Compound; Symmetry; observed; Functional; Density [g/cm³]
Ba2N; R-3m, rhombohedral; -; r²SCAN+rVV10; 4.61
Pb3O4; P4_2/mbc, tetragonal; density 9100 kg/m³ (minium); DFT (r2SCAN); 8.67
CuSiP2; I-42d, tetragonal; -; DFT (r2SCAN); 3.60
Ba2Pt4CuSn3; P-4m2; -; DFT (r2SCAN); 10.5